Computed values

Within PBE0-D3(BJ)/SMD//B3LYP-D4, Si–N bond cleavage in the silicon nitride cluster model Si(NHSiH3)2F-NHSiH3 by F⁻ with NH4⁺ in aqueous solution (3 additional explicit water molecules, 1 M preassociated etchant, associative pathway) (remark: this method missed its lab check; the change with temperature is unreliable; ωB97M-V's Si-N barriers are far below those from measured etch rates) is found to have a per-bond log10 TST rate (rate in s⁻¹) for 1 M preassociated etchant at T = 80 °C of 4.1. Within LAK + Boltzmann transport with a constant mean free path, BaAg2Sn2 (space group I4/mmm) (r2SCAN structure) (remark: not checked against measurements) is found to have an orbital contribution to the transverse MR ratio (3-axis avg., B·λ = 100 T·nm) of 0.82 %, an orbital contribution to the transverse MR ratio (3-axis avg., B·λ = 1000 T·nm) of 26 %, a longitudinal orbital magnetoresistance Δρ/ρ at Bℓ = 100 T nm, averaged over three axes of 0.28 % and a longitudinal orbital magnetoresistance Δρ/ρ at Bℓ = 1000 T nm, averaged over three axes of 9.4 %. the second transition state of F⁻ attack on the SiO2 model cluster Si(OH)3-OSiF3 in aqueous solution (Si–O cleavage pathway) (3 further explicit waters, etchant at 1 mol/L, associative path; at this point: Si-O breaks) was studied in B3LYP-D4/C-PCM, where its interatomic distance r(Si-O) for the bond to the departing group equals 2.294 angstrom and its imaginary frequency magnitude equals 151 cm^-1. polar orthorhombic (Pca21) HfO2 with Sc on 12.5% of the cation sites and compensating vacancies on 3.12% of the O sites ((001) film at +2% biaxial strain, one quasi-random Hf28Sc4O62 cell) was studied in PBEsol (remark: not checked against measurements), where its calculated energy band gap (counting any defect levels) equals 3.9 eV. Substitutional V on the Ge site at the (111) extrinsic stacking fault in cubic germanium (Ge) (space group Fd-3m) (in the q = +1 charge state) was studied in PBEsol on rescaled r2SCAN geometries (VASP) (remark: not checked against measurements; the charge may not stay on the guest), where its segregation energy at the site closest to the fault plane (negative = bound) equals -0.009 eV and its minimum segregation energy among sites near the fault, negative if attractive equals -0.030 eV. An In atom (bonded to 4 O; 3.86 Å from the defect) at an O vacancy (charge 0; the missing O was bonded to 3 In; nearest metals In at 1.8 Å, In at 1.9 Å, In at 2.3 Å, Ga at 3.2 Å and Zn at 3.6 Å) in low-density a-InGaZnO4 model with ρ = 4.75 g·cm⁻³ was studied in r2SCAN (remark: such values missed their lab check, which had only other elements; a learned potential made the glass), where its C_Q (e²qQ/h) of ¹¹⁵In equals -115 MHz and its quadrupolar asymmetry parameter η_Q equals 0.71. HF adsorbed on GaN(0001) with 3/4 ML F (three F per four top Ga atoms) (not dissociated, surface concentration 0.95E14 cm-2) was studied in r2SCAN+rVV10 (remark: partly dissociated, with a bond stretched by over 18%; the slab has an unscreened polarization field; a bond of the surface opens), where its net Bader charge of the adsorbate equals 0.01 e and its adsorption-induced vacuum level shift equals 0.00 eV. The etch step (*N)SiF3 + HF(g) → *NH + SiF4(g) (HF breaking the last Si-N back bond, with a neighbouring group of the surface as the proton's relay; once the site has reacted with 2 HF; the site also has a dative bond to *NH2) on NH2/NH-terminated a-Si3N4 (4.3 NH2 nm⁻², 4.3 NH nm⁻²) (scission of the 1.73 Å bond at five-coordinate Si, initially bound to F (1.61, 1.61, 1.63 Å) and N (1.73, 2.15 Å), 1.16 nm² cell) was studied in HSE06-D3(BJ)//r2SCAN+rVV10 (remark: one patch of a glass that a learned potential made; one site of one small amorphous model; the surface is metastable, as it has a lower form), where its calculated E_g of the thin slab before reaction, surface states included equals 4.64 eV, its vacuum-aligned HOMO level of the starting slab equals -5.59 eV and its slab conduction band minimum (CBM) including surface states, relative to vacuum, before reaction equals -0.95 eV. the SiH(CH3)2 + H2O abstraction channel of the gas-phase SiH2(CH3)2 + OH reaction was studied in transition-state theory with Eckart tunneling on r2SCAN-D4//ωB97X-D3(BJ) (remark: overstated, as the saddle lies below the reactants), where its common logarithm of the high-pressure limiting rate coefficient in cm³ molecule⁻¹ s⁻¹ at 100 °C equals -10.5, its common logarithm of the high-pressure limiting rate coefficient in cm³ molecule⁻¹ s⁻¹ at 200 °C equals -10.7, its common logarithm of the high-pressure limiting rate coefficient in cm³ molecule⁻¹ s⁻¹ at 300 °C equals -10.7 and its common logarithm of the high-pressure limiting rate coefficient in cm³ molecule⁻¹ s⁻¹ at 400 °C equals -10.8. Within DD-PBE0 on HSE06 geometries, aluminum substituting for silicon next to oxygen in an interstitial position in 4H-carborundum (4H polytype, charge 0, spin 1/2, on the quasi-cubic site of Si, about Cs symmetry, nucleus: Al with 1 O at 1.86 Å and 4 C at 1.93 to 2.36 Å, part of the defect, 2.36 Å from the atom with the most spin) is found to have a ²⁷Al quadrupolar coupling constant of 20.4 MHz and an integrated spin magnetization in the atom's Voronoi volume of 0.016 electrons. B-substituted wurtzite Al0.67Sc0.33N (8.33% cation-site substitution) ((0001) film, ε_xx = ε_yy = +1%, single SQS cell (Al28Sc16B4N48)) was studied in r2SCAN+rVV10, where its density (ρ) equals 3.355 g/cm^3, its effective polar phonon frequency perpendicular to c equals 597 cm^-1 and its ω_eff,∥ of the polar phonons (∥ c) equals 416 cm^-1. Within ωB97X-D3(BJ), gaseous GeBr2 (name: dibromogermylene) is found to have a centre-to-ligand Ge–Br distance of 2.322 angstrom and a bromine–germanium–bromine angle of 100 deg. Within rev-vdW-DF2, the WSSe-on-MoSe2 bilayer in metal-over-metal AbA CbC stacking (Se-W-S, Se facing MoSe2) (registry given bottom first, anions in caps, strained to a shared lattice constant a) (remark: not checked against measurements) is found to have an E_v vs. top-surface vacuum level of -5.922 eV and a conduction-band minimum (CBM) measured from the upper-surface vacuum level of -4.710 eV. a Si dangling bond back-bonded to three Si atoms near the Al2O3/Si(001) interface (0.9 Å into the Si from interface 1, the upper (001) face of Si against Al2O3, total charge 0, reaction: Si• + NH3 → Si-NH2 + H) was studied in HISS (remark: one path at one site in one model; the bonds that change differ from those named; the released atom ends up bonded, not free; not checked against measurements), where its initial-state energy relative to the isolated neutral dangling bond and gas-phase NH3 equals -0.15 eV and its E_TS relative to neutral DB + NH3(g) equals 1.87 eV. Within r2SCAN ΔSCF on r2SCAN+rVV10 geometries, an O atom (in C5H9O2; bonded to H and C; donating an H bond to O) of reacted acetylacetone (enol) (turned into C5H9O2 (with H from the slab, on Si)) on H/Si(100)-(2×1) (1 ML, one H per dimer atom) (areal coverage of 0.85 per square nanometer) (remark: not checked against measurements; other products may be lower) is found to have a core-level O 1s binding-energy shift (relative to O bonded to H and C in gaseous Hacac) of -1.33 eV, an initial-state part of the O 1s shift (relative to O bonded to H and C in gaseous Hacac) of -0.26 eV and a final-state (screening) part of the O 1s shift (relative to O bonded to H and C in gaseous Hacac) of -1.07 eV. Within RPBE, tantalum–silicon divacancy in hexagonal tantalum disilicide (TaSi2) (space group P6222) (remark: the same calculation in r2SCAN missed its lab check on diffusion in compounds) is found to have an effective E_f of the defect in stoichiometric material at 300 °C of 3.53 eV. the gas-phase dissociative electron attachment e⁻ + BeF2 → BeF + F⁻ was studied in B2GP-PLYP-D3(BJ)//ωB97X-D3(BJ) (remark: not checked against measurements), where its reaction threshold energy from thermochemistry at 0 K equals 3.73 eV. Within r2SCAN-D4/SMD//B3LYP-D4 with no outer waters, the aqueous equilibrium [Cu(H2O)6]²⁺ + P2O7⁴⁻ ⇌ [Cu(P2O7)(H2O)4]²⁻ + 2 H2O (ligand, in any protonation state: pyrophosphate) (remark: the same calculation in ωB97M-V/SMD missed its lab check; the method's mean absolute error on like measurements is 8.8 log units) is found to have a base-10 logarithm of the binding constant K at 25 °C of 34.7. Within LDA, monoclinic (P21/c) HfO2 with Al on 12.5% of the cation sites and Ta on 12.5% of the cation sites (stress-free, one quasi-random Hf24Al4Ta4O64 cell) (remark: not checked against measurements) is found to have a ΔE relative to the polar Pca2_1 phase of -62.7 meV per formula unit. P_Sc in Al3Sc(111) (Al/Sc-terminated, site depth 4.9 Å) (phosphorus relaxes away from the ideal site) was studied in BEEF-vdW on rescaled rev-vdW-DF2 geometries (remark: the same calculation in rev-vdW-DF2 missed its lab check on pure metals), where its substitution energy of P for Sc (P referenced to gas-phase PH3 minus 3/2 H2, Sc to solid Sc) equals 2.59 eV. SiOC(CH3)(CHC(CH3)(O)) adsorbed on Si-terminated MnP-type RhSi(011) (axes b < a < c) was studied in rev-vdW-DF2, where its d(O–Si) in the adsorbate equals 1.64 angstrom. A Cl atom (in ClMoO2; bonded to Mo) of the adsorbed product of the step O-H* + MoO2Cl2 → O-MoO2Cl* + HCl on hydroxylated anatase TiO2(001), with 4.7 terminal OH per nm² (coverage 0.78 per nm²) was studied in r2SCAN ΔSCF on r2SCAN+rVV10 geometries (remark: not checked against measurements; the real surface's full reconstruction is left out; the product may have lower forms), where its Cl 2p3/2 BE shift (reference: Cl attached to Mo in MoO2Cl2 vapor) equals -1.83 eV, its Cl 2p3/2 initial-state shift vs. Mo-bound Cl in MoO2Cl2(g) equals -0.46 eV and its screening contribution to the Cl 2p3/2 binding energy shift with respect to Cl bound to Mo in gaseous MoO2Cl2 equals -1.37 eV. Pt on Zr's site in ZrO2 (space group P42/nmc) was studied in DD-RSH-CAM (remark: spin-orbit coupling matters here, and is left out; less sure for a partly filled d or f shell; an unsure finite-size correction; the carriers may be the host's own; a charge may not be stable), where its E(6+/5+) - E_VBM equals 0.98 eV and its E_CBM - E(6+/5+) equals 5.69 eV. the gas-phase dissociative electron attachment e⁻ + PH2(OH) → PH2⁻ + OH was studied in ωB97M-V//ωB97X-D3(BJ) (remark: not checked against measurements), where its reaction threshold energy from thermochemistry at 0 K equals 2.59 eV. Within rev-vdW-DF2 with spin-orbit coupling, single-layer SnS2 stacked on polar single-layer Ga2S3 with the α-In2Se3 structure (1×1/1×1 stacking, polar layer strained to match, polarization pointing toward SnS2 on its tetrahedral side) (remark: not checked against measurements) is found to have a VBM energy difference ΔE_VBM (SnS2 minus polar layer) of -1.164 eV, a valence band maximum of SnS2 relative to the vacuum level below the polar layer of -8.214 eV, a ΔE_C (SnS2 − polar layer) of -1.396 eV and a conduction-band minimum (CBM) energy of SnS2, with the vacuum level below the polar layer set to zero of -6.702 eV. Within ωB97M-V/SMD//B3LYP-D4, the aqueous oxidation of the Si-Sb bond of SiH2(OH)-SbH2 (a cluster model of antimony-doped silicon) by H2O2 (1 M etchant, +3 explicit H2O, multi-step oxidation) (remark: this method missed its lab check) is found to have a gas-phase electronic contribution to the activation free energy at 25 °C of 2.8 kJ mol⁻¹, a ΔΔG‡_solv (continuum model, 25 °C) of 32.4 kJ mol⁻¹, a zero-point component ΔE_ZPE of the Gibbs activation energy at 25 °C of -1.2 kJ mol⁻¹, a thermal enthalpy contribution to the Gibbs free energy of activation at 25 °C of -1.7 kJ mol⁻¹ and a −TΔS contribution to ΔG‡ at 25 °C of 53.3 kJ mol⁻¹. Within PBEsol, a single Ru atom adsorbed on Ir(110) (remark: functionals disagree on its spin) is found to have a d_min(adatom–Ir) at the lowest-energy adsorption site of 2.50 angstrom, a perpendicular height over the clean surface's highest atom, in the most favorable site of 1.25 angstrom, a net atomic charge from Bader analysis at the most stable site of 0.19 e and an unsigned Hirshfeld spin moment of the adatom in its ground-state adsorption site of 0.85 Bohr magnetons. Tetrakis(dimethylamido)hafnium adsorbed on a full inhibitor layer of (dimethylamino)trimethylsilane (bound by SiMe3(NMe2) + H* → SiC3H9* + C2H7N; 2.5 per nm²), less one molecule per cell, on amorphous-like RuO2 layer on Ru(0001) with 3.8 surface OH per nm² (modelling Ru's native oxide) (A = 1.57 nm² per cell) was studied in r2SCAN+rVV10 (remark: not checked against measurements; one patch of a glass that a learned potential made), where its energy of molecular adsorption, with negative values meaning bound equals -1.06 eV. Within RPBE//r2SCAN+rVV10, the etch step (*Ge)2(*SiH)GeH + F(g) → (*Ge)2(*SiH)Ge• + HF(g) (F• taking H) on dimerized Si0.5Ge0.5(100)-(2×1) with all dimer atoms singly capped by hydrogen (simulation cell of 1.22 nm²) (remark: r2SCAN+rVV10 missed its lab check on barriers; no saddle was found; one random arrangement of the alloy; semilocal DFT tends to lower or remove radicals' barriers) is found to have an overall reaction barrier, taken as the greatest climb from any state to a later one on the energy profile including desorption of 0.00 eV. Within scalar-relativistic PBE0, an isolated pair of neutral S atoms (lowest electronic state found, head-on collision, by centre-of-mass energy) (remark: not checked against measurements) is found to have a closest-approach distance at 1000 eV of 0.4285 angstrom and a closest-approach distance at 3000 eV of 0.2636 angstrom. wurtzite AlN with Yb on 25% of the cation sites (stress-free, one quasi-random Al36Yb12N48 cell, single domain) was studied in r2SCAN+rVV10 (remark: not checked against measurements), where its stiffness matrix element C11 equals 303 GPa, its stiffness matrix element C12 equals 140 GPa, its stiffness matrix element C13 equals 124 GPa, its stiffness matrix element C33 equals 261 GPa and its stiffness matrix element C44 equals 94 GPa. Within LDA, yttrium-doped Hf0.5Zr0.5O2, antipolar orthorhombic phase (Pbca), 6.25% of cation sites doped, 1.56% of oxygen sites vacant as compensation (-3% biaxial strain relative to the polar phase's (001) plane, lowest-energy orientation for this phase, one Hf15Zr15Y2O63 SQS cell) (remark: not checked against measurements) is found to have a total energy relative to the ferroelectric orthorhombic (Pca2_1) film of -85.3 meV per formula unit.